When a neutral S atom on Si's site in clean Si(001)-2×1, strained by −1.5% in its plane (2.29 nm² cell) is calculated with RPBE//r²SCAN+rVV10 (remark: r2SCAN+rVV10 missed its lab check; may include the trapping of the dopant's carrier), the segregation energy from the ninth to the top atomic layer, negative if favourable is -2.96 eV, the segregation energy from the ninth to the second atomic layer, negative if favourable is -1.05 eV and the segregation energy from the ninth to the third atomic layer (between the dimer rows), negative if favourable is -0.16 eV.